First-principles data

compound; symmetry; case; functional; remark; work function [eV]; experiment
RuIr; P-6m2; (11-20) surface, 9.6 Å film; DFT (PBE); -; 4.73; -
Pt2GeSi (001) surface; P2_1/c, no. 14; 3.7 Å film; DFT (LDA); -; 5.11; -
intermetallic RhCo; -; (001) slab, about 8 Å thick ({10-11} on the underlying hexagonal axes); DFT (r2SCAN); -; 4.65; -
monoclinic CoGe (110) surface; -; 3.6 Å film; RPBE; doubtful; 4.42; -
NaCl-type AlAs (001) surface; -; 10.6 Å film; PBE+D3(BJ); -; 4.75; -
intermetallic AgCu2Sn (010) surface; P2_1/m, no. 11; 4.3 Å film; DFT (LDA); -; 4.80; -
vanadium silicide (VSi2); -; (0001) slab, about 8 Å thick; DFT (r2SCAN); doubtful; 4.08; -
ZrPdSn; F-43m; (110) surface, 11.2 Å film; DFT (PBEsol); -; 4.16; -
tin germanide (Sn4Ge3); C2/m, no. 12; (001) slab, 12.3 Å film; DFT (PBE); -; 4.16; -
LaNi2SiGe (110) surface; I4mm, no. 107; 4.1 Å film; DFT (r2SCAN); -; 3.82; -
intermetallic TaGa3 (100) surface; I4/mmm, no. 139; 3.8 Å film; DFT (PBEsol); -; 4.00; -
GeC; R-3m; (11-20) surface, 9.8 Å film; DFT (PBEsol); -; 4.57; -
titanium tin selenide (TiSnSe4); P2/m, no. 10; ultrathin sheet, 2 layers; DFT (LDA); -; 5.97; -
tungsten molybdenum oxide (WMoO6); Amm2, no. 38; ultrathin sheet, 2 layers; DFT (LDA); doubtful; 8.28; -
intermetallic Ta3Cu (111) surface; Pm-3m, no. 221; 7.0 Å film; DFT (r2SCAN); -; 4.67; -
intermetallic CoCu (11-20) surface; P-6m2, no. 187; 8.6 Å film; RPBE; -; 4.31; -
ZrCuSiP (100) surface; P4/nmm, no. 129; 5.3 Å film; PBE+rVV10L; -; 4.69; -
niobium sulfide (NbS); P-6m2, no. 187; (11-20) slab, 4.9 Å film; MS2; -; 3.95; -
zirconium niobium phosphide (ZrNbP); Pnma, no. 62; (001) slab, 8.2 Å film; DFT (PBEsol); -; 4.08; -
iridium phosphide (Ir2P); -; (111) slab, about 10 Å thick, with Co for the outermost Ir; DFT (r2SCAN); doubtful; 3.75; -
NiS; -; sheet; DFT (PBE); -; 4.92; -
LuZrSb; I4/mmm; (100) surface, 4.3 Å film; DFT (r2SCAN); -; 3.76; -
tantalum tungsten oxide (TaWO4); Cmmm, no. 65; (010) slab, 7.0 Å film; DFT (r2SCAN); -; 5.27; -
tungsten nitride (WN); P6_3mc, no. 186; (10-10) slab, 5.0 Å film; DFT (PBE); -; 4.78; WN (phase not stated): work function = 5 eV